First-principles data

Task: estimate the r2SCAN+rVV10 result for the reaction O-MoF5* + H2O → O-MoF4(OH)* + HF (co-reactant's ligand exchange; following O-H* + MoF6 → O-MoF5* + HF; the grafted Mo is bonded to one O of the surface) on hydroxylated alpha-Al2O3 (0001) surface with 15.3 bridging OH groups per square nanometre (surface supercell of 1.37 nm²) (remark: not checked against measurements).
Answer: adsorption energy before reaction (negative if bound) -0.70 eV, reaction energy (from the separated reactants to the separated products, at the best site found) 0.17 eV and reaction energy (from the separated reactants to the adsorbed products, before desorption) -0.65 eV

Task: estimate the harmonic transition-state theory on rev-vdW-DF2 result for the elementary step *RuF5 + *SiH3 → *RuF4 + *SiH3F on the Ru–Si-terminated RuSi(110) surface (CsCl structure) (remark: this method missed its lab check on barriers; the saddle has no imaginary mode on a rigid slab; further bonds break past the saddle).
Answer: log10 of the forward rate constant in s⁻¹ (200 °C, per site at unit coverages) 0.5, log10 of the forward rate constant in s⁻¹ (300 °C, per site at unit coverages) 2.1, log10 of the forward rate constant in s⁻¹ (400 °C, per site at unit coverages) 3.2 and log10 of the backward rate constant in s⁻¹ (300 °C, per site at unit coverages) -7.3

Task: estimate the B2GP-PLYP-D3(BJ)//ωB97X-D3(BJ) result for dissociative electron attachment to gas-phase Co(C2H4)2 producing Co(C2H4)⁻ and C2H4 (remark: not checked against measurements; a ground state's spin is unsure).
Answer: thermochemical threshold energy at 0 K 1.12 eV

Q: What does harmonic transition-state theory on r2SCAN+rVV10//rev-vdW-DF2 give for the reaction NiHCl* → NiCl* + H* on Al/Ni-terminated NiAl(110) (remark: the same calculation in rev-vdW-DF2 missed its lab check on barriers)?
A: The log10 of the forward rate constant in s⁻¹ (200 °C) is 10.1, the log10 of the forward rate constant in s⁻¹ (300 °C) is 10.7, the log10 of the forward rate constant in s⁻¹ (400 °C) is 11.1 and the log10 of the backward rate constant in s⁻¹ (300 °C, per site at unit coverages) is 11.4.

Task: estimate the HSE06 result for a Mg_Hf-C_O pair in m-HfO2 (energetically preferred configuration in each charge state) (remark: the supercell may bias an open shell's anisotropy; a charge isn't stable at this strain; not checked against measurements).
Answer: change in formation energy at a hydrostatic volume change of +1.5% (charge +1, Fermi level at the valence band top) 14 meV and change in formation energy at +2% biaxial strain in the (001) plane (charge +1, Fermi level at the valence band top) -63 meV

Task: estimate the harmonic transition-state theory on optB88-vdW//rev-vdW-DF2 result for the reaction Ru(EtCp)(dmpd)* + O* → Ru(dmpd)* + cyclo[C(CH2CH3)(O)CHCHCHCH]* on Ru(0001) (dmpd: 2,4-dimethylpentadienyl) (remark: the same calculation in rev-vdW-DF2 missed its lab check on barriers; a lower path, on which other bonds change too, may exist; only an estimate, as no saddle converged).
Answer: log10 of the backward rate constant in s⁻¹ (300 °C, per site at unit coverages) -12.0

Task: estimate the PBE0-D3(BJ)//ωB97X-D3(BJ) result for gaseous SnMeI2 (name: diiodo(methyl)tin) (remark: not checked against measurements; probably a little low, as the bonds to iodine come out too short).
Answer: vertical electron affinity 2.36 eV and anion vertical detachment energy 3.37 eV

Task: estimate the LDA result for cadmium-doped wurtzite ZnO (25% of cation sites) ((0001) film, +1% epitaxial strain, one Zn36Cd12O48 SQS supercell) (remark: not checked against measurements).
Answer: lattice constant a 3.311 Å and lattice constant c 5.198 Å

Q: What does HSE06//r2SCAN+rVV10 give for the removal of one surface atom as SiBr(g) on Si(111) with one H on every top Si atom after H→Br exchange of 7.8 per nm² (cell area 1.15 nm²) (remark: not checked against measurements; an upper bound)?
A: The removal energy (at the easiest site found, with any ligands taken from the surface) is 5.94 eV.

Q: What does r2SCAN give for interstitial B in Cu (space group Fm-3m) (most stable site, B next to 6 Cu) (remark: rough, from a coarse k-mesh)?
A: The relaxation volume is 10.2 Å³.

Q: What does r2SCAN+rVV10 give for the reaction Si-O + HF → Si-F + H-O of one molecule with one Si-O bond in borosilicate glass with four B to 15 Si (modelled as Si30B8O72) (at one 1.63 Å bond picked for a low transition state, with the attacked Si bonded to 4 O, and the leaving O to 2 Si at an angle of 133° to the bond, in the product) (remark: the glass is a bond-switching model)?
A: The Bader charge of the attacked Si is 3.27 e, the Bader charge of the leaving O is -1.50 e, the Bader charge of the molecule's F is -0.86 e and the Bader charge of the transferred H is 0.70 e.

Q: What does r2SCAN on HSE06 geometries give for Zn_In in monoclinic ZnGaInO4 (space group P2/m) (Ga and Zn ordered in rows, charge +1, spin 1, on the In site with 6 O at a mean 2.19 Å, about Cs symmetry, nucleus: Ga with 5 O at 1.87 to 2.16 Å, 3.92 Å from the atom with the most spin)?
A: The quadrupole coupling eQVzz/h of ⁶⁹Ga is -7.05 MHz and the net spin on the atom (in its Voronoi cell) is -0.001 electrons.